Computed values

Ga3AlP4 (P3m1) was studied in HSE06, where its lattice constant a equals 3.857 Å, its lattice constant c equals 12.70 Å, its density equals 3.656 g/cm³, its mean distance to the nearest neighbour equals 2.365 Å, its shortest distance from Ga to its first shell of neighbours equals 2.365 Å and its longest distance from Ga to its first shell of neighbours equals 2.376 Å.